Computed values

Cu2HgGeTe2SSe (Cm), -1.2% uniaxial deformation along [001]
functional: DFT-r2SCAN
longest Ge–neighbour distance in the first coordination sphere: 2.597 Å
average lateral strain: 0.355 %

Ru5Ge (P2/m), -1% uniaxial deformation along [010]
functional: DFT-r2SCAN
longest Ge–neighbour distance in the first coordination sphere: 2.795 Å
average lateral strain: 0.384 %

GeBiTe2Se (C2), biaxial ε∥ = -0.5%, (001) plane
functional: r²SCAN+D3(BJ)
longest Ge–neighbour distance in the first coordination sphere: 2.587 Å
lattice strain perpendicular to the (001) planes: 0.437 %

Ge2N2O (Imm2), biaxial ε∥ = +1.6%, (001) plane
functional: DFT-r2SCAN
longest Ge–neighbour distance in the first coordination sphere: 1.848 Å
lattice strain perpendicular to the (001) planes: -1.359 %

C54 TiGe2 (Fddd), biaxial ε∥ = -0.5%, (001) plane
functional: DFT-r2SCAN
longest Ge–neighbour distance in the first coordination sphere: 2.896 Å
lattice strain perpendicular to the (001) planes: 0.230 %

Si4C3Ge (Pmm2), P = 12 GPa
functional: DFT-r2SCAN
longest Ge–neighbour distance in the first coordination sphere: 2.309 Å
volumetric change: -6.078 %

BaSrPt2Ge6 (Amm2), -1% uniaxial strain along [001]
functional: DFT-r2SCAN
longest Ge–neighbour distance in the first coordination sphere: 2.733 Å

SnGeSi6 (Pmm2), P = 4 GPa
functional: DFT-HSE06
longest Ge–neighbour distance in the first coordination sphere: 2.381 Å
volumetric change: -4.180 %

Ge2Sn4SiC (Amm2)
functional: DFT-r2SCAN
longest Ge–neighbour distance in the first coordination sphere: 2.072 Å

GeSiO4 (Cmmm), biaxial ε∥ = -2%, (001) plane
functional: DFT-r2SCAN
longest Ge–neighbour distance in the first coordination sphere: 1.871 Å
lattice strain perpendicular to the (001) planes: 1.210 %

orthorhombic Cu3Ge, biaxial ε∥ = -0.75%, (001) plane
functional: DFT-r2SCAN
longest Ge–neighbour distance in the first coordination sphere: 2.678 Å
lattice strain perpendicular to the (001) planes: 0.911 %

SiGeCl4 (Pmn21)
functional: HSE06+D3
longest Ge–neighbour distance in the first coordination sphere: 2.407 Å

Sr2Ru4Ge2AsP (Amm2), biaxial ε∥ = +2%, (100) plane
functional: DFT-r2SCAN
longest Ge–neighbour distance in the first coordination sphere: 2.442 Å
lattice strain perpendicular to the (100) planes: -0.770 %

CaZrGeO5 (C2/c), -1.6% biaxial strain in the (001) plane
functional: DFT-r2SCAN
longest Ge–neighbour distance in the first coordination sphere: 1.750 Å
lattice strain perpendicular to the (001) planes: 1.251 %

W4Si3Ge5 (Imm2), P = 5 GPa
functional: DFT-r2SCAN
longest Ge–neighbour distance in the first coordination sphere: 2.725 Å
volumetric change: -2.295 %

Zr4V3CrGe4 (C2/m), P = 5 GPa
functional: DFT-r2SCAN
longest Ge–neighbour distance in the first coordination sphere: 2.825 Å
volumetric change: -2.915 %

SnGe5Si2 (Cmm2)
functional: DFT-r2SCAN
longest Ge–neighbour distance in the first coordination sphere: 2.580 Å

Sr6SiGeO2 (Imm2), P = 1.5 GPa
functional: DFT-r2SCAN
longest Ge–neighbour distance in the first coordination sphere: 3.945 Å
volumetric change: -2.755 %

Sn2Ge2S3Se (Cm), +2% (001) biaxial strain, out-of-plane dimension fixed
functional: DFT-PBEsol
remark: doubtful
longest Ge–neighbour distance in the first coordination sphere: 3.182 Å

BiSbGeO5 (Cm), +1.6% uniaxial deformation along [001]
functional: DFT-r2SCAN
longest Ge–neighbour distance in the first coordination sphere: 1.796 Å
average lateral strain: -0.260 %

SnGe3O4 (P1), biaxial ε∥ = +1.5%, (001) plane
functional: r²SCAN+rVV10
longest Ge–neighbour distance in the first coordination sphere: 1.957 Å
lattice strain perpendicular to the (001) planes: -0.935 %

GeSi5 (Imm2), +3% uniaxial deformation along [001]
functional: DFT-PBEsol
longest Ge–neighbour distance in the first coordination sphere: 2.412 Å
average lateral strain: -0.791 %

Sc2SiGeO7 (Cm), biaxial ε∥ = -0.75%, (001) plane
functional: DFT-r2SCAN
longest Ge–neighbour distance in the first coordination sphere: 1.745 Å
lattice strain perpendicular to the (001) planes: 0.754 %

Sn2Ge2Se3Te (Pm), +1.5% uniaxial deformation along [010]
functional: r²SCAN+rVV10
longest Ge–neighbour distance in the first coordination sphere: 2.785 Å
average lateral strain: -0.619 %

HfGeO4 (Cmmm)
functional: DFT-r2SCAN
longest Ge–neighbour distance in the first coordination sphere: 1.952 Å